DFT results

Q: What does HISS give for a Si dangling bond (backed by two Si and one Ge, a centre of the Pb family) with P in place of the Si near the interface of SiO2 on Si0.5Ge0.5(001) with the in-plane lattice parameter of the Si0.5Ge0.5 fixed to that of Si (0.9 angstroms inside the Si0.5Ge0.5 from interface 1) (remark: one site in one model; shallow levels aren't counted)?
A: The equilibrium defect charge state across the full band gap of Si0.5Ge0.5 is 0.00 e.